Computed values

Within PBEsol ΔSCF on r²SCAN geometries, the complex formed by substitutional F on the O site and substitutional F on the O site in wurtzite BeO (charge -2, atom: F with 2 Be at 1.53 to 1.67 Å, part of the defect) (remark: such values missed their lab check, which had only other elements) is found to have a F 1s core-level shift with respect to F_O in the +1 charge state of -3.96 eV.
Within RPBE ΔSCF on r²SCAN+rVV10 geometries, an F atom (in F5W; bonded to W) of the adsorbed product of the step N-H* + WF6 → N-WF5* + HF on TiN(111) slab capped by a complete layer of NH in place of the next N plane (surface coverage 1.08 nm⁻²) (remark: not checked against measurements; an idealized termination; the product may have lower forms; a charge-transfer final state, so the main line may lie higher) is found to have a ΔBE(F 1s) vs. F bonded to W in WF6(g) (adsorbate-free surface work function Φ added) of -7.09 eV.
Na on Ca's site next to a vacancy of F in CaF2 in Fm-3m (charge 0, atom: F with 1 Na at 2.28 Å and 3 Ca at 2.30 Å, 2.3 Å from the defect) was studied in r²SCAN ΔSCF (remark: such values missed their lab check, which had only other elements), where its F 1s core-level shift relative to the perfect crystal equals -0.40 eV, its initial-state F 1s binding-energy shift with respect to the pristine crystal equals -0.47 eV and its final-state contribution to the F 1s core-level shift relative to the perfect crystal equals 0.07 eV.
An F atom (bonded to 2 Zn of the surface) of reacted XeF2 (split into FXe (on O) and F (on Zn)) on fluorinated wurtzite ZnO(10-10), with 11.9 F per nm² (coverage 0.75 per nm²) was studied in r²SCAN ΔSCF on r²SCAN+rVV10 geometries (remark: not checked against measurements; the surface is metastable, as it has a lower form; other products may be lower), where its F 1s BE shift (reference: F attached to Xe in XeF2 vapor) equals -0.59 eV, its F 1s BE shift, initial-state part (reference: F bonded to Xe in gas-phase XeF2) equals 0.83 eV and its final-state relaxation contribution to the F 1s chemical shift from fluorine bonded to xenon in the free XeF2 molecule equals -1.42 eV.
Within HSE06 ΔSCF on r²SCAN+rVV10 geometries, an F atom (in C4F5; bonded to C; F-C 1.37 Å; one of 3 alike) of reacted hexafluorobutadiene (split into C4F5 (on N) and F (on Si)) on amorphous Si3N4 with NH2 and NH surface densities of 4.3 and 4.3 nm⁻², respectively (surface coverage 0.86 nm⁻²) (remark: not checked against measurements; one small patch, and a learned potential made the glass; the surface is metastable, as it has a lower form; other products may be lower; less sure, as electrons probably drifted into a level that the hole pulls down) is found to have a core-level F 1s binding-energy shift (relative to F bonded to C in gaseous C4F6, a weighted mean over 6 such atoms) of -3.10 eV.
Within r²SCAN ΔSCF on r²SCAN+rVV10 geometries, an F atom (bonded to 2 Cu of the surface; F-surface Cu 2.05 to 2.10 Å; one of 2 alike) of reacted SF6 (split into F3S (with no bond to the surface) and 3 × F (on Cu)) on bare Cu(100) (coverage 0.99 per nm²) (remark: not checked against measurements; other products may be lower) is found to have a ΔBE(F 1s) vs. F bonded to S in SF6(g) (adsorbate-free surface work function Φ added) of -6.68 eV, a F 1s BE shift, initial-state part (adsorbate-free surface WF added, reference: F bonded to S in gas-phase SF6) of -2.54 eV and an electronic relaxation part of the work-function-corrected fluorine 1s XPS shift vs. F attached to S in SF6 vapour (Φ of the adsorbate-free surface added) of -4.14 eV.
An F atom (in C4F5; bonded to C; one of 4 alike) of reacted hexafluorobutadiene (split into C4F5 (on Hf and O) and F (on Hf)) on HfO2(001) (monoclinic, fluorinated, bridging F: 7.6 nm⁻²) (surface coverage 0.95 nm⁻²) was studied in r²SCAN ΔSCF on r²SCAN+rVV10 geometries (remark: not checked against measurements; one of several forms of this termination; the surface is metastable, as it has a lower form; other products may be lower), where its gas-phase-referenced F 1s CLS (C4F6, F bonded to C, F–C 1.31 Å) equals -0.84 eV, its initial-state part of the F 1s shift (relative to F bonded to C in gaseous C4F6, F-C 1.31 Å) equals 0.22 eV and its final-state (screening) part of the F 1s shift (relative to F bonded to C in gaseous C4F6, F-C 1.31 Å) equals -1.06 eV.
An F atom (bonded to 3 Zr of the surface) of reacted CF2 (split into CF (on O and Zr) and F (on Zr)) on clean (-111) face of ZrO2 in the monoclinic phase (surface coverage 0.75 nm⁻²) was studied in r²SCAN ΔSCF on r²SCAN+rVV10 geometries (remark: not checked against measurements; other products may be lower), where its F 1s BE shift (reference: F attached to C in CF2 vapor) equals -6.51 eV, its F 1s BE shift, initial-state part (reference: F bonded to C in gas-phase CF2) equals -3.77 eV and its final-state relaxation contribution to the F 1s chemical shift from fluorine bonded to carbon in the free CF2 molecule equals -2.74 eV.
Within CCSD(T) with a fixed core hole on r²SCAN+rVV10 geometries, an F atom (bonded to C; one of 2 alike) of gaseous difluorocarbene (CF2) (isolated molecule) is found to have a F 1s BE shift (reference: F attached to H in HF vapor) of 1.13 eV.
An F atom (in F4Mo; bonded to Mo; F-Mo 1.83 Å) of reacted MoF6 (split into F4Mo (on Ga and O) and 2 × F (on Ga)) on clean (010) surface of β-Ga2O3 (surface coverage 0.73 nm⁻²) was studied in HSE06 ΔSCF on r²SCAN+rVV10 geometries (remark: not checked against measurements; the surface is metastable, as it has a lower form; other products may be lower; less sure, as electrons probably drifted into a level that the hole pulls down), where its F 1s BE shift (reference: F attached to Mo in MoF6 vapor) equals -2.13 eV.
Within PBEsol ΔSCF on r²SCAN+rVV10 geometries, an F atom (in F5W; bonded to W; F-W 1.88 Å) of the adsorbed product of the step WF6 → WF5* + F* on bare (111)-oriented aluminum surface (surface coverage 0.91 nm⁻²) (remark: not checked against measurements; the product may have lower forms) is found to have a ΔBE(F 1s) vs. F bonded to W in WF6(g) (adsorbate-free surface work function Φ added) of -5.28 eV.
An F atom (bonded to Ta; one of 2 alike) of intact adsorbed TaF5 on clean α-Al2O3(0001) surface (surface coverage 0.73 nm⁻²) was studied in r²SCAN ΔSCF on r²SCAN+rVV10 geometries (remark: not checked against measurements), where its EB(F 1s) minus mean EB of the 5 F bonded to Ta in gaseous TaF5 equals -3.22 eV, its initial-state effect on the fluorine 1s binding-energy shift with respect to F bound to Ta in gas-phase TaF5, an average over 5 such atoms equals -1.76 eV and its core-hole screening (final-state) term of the F 1s shift relative to F bonded to Ta in gaseous TaF5, a 5-atom average equals -1.46 eV.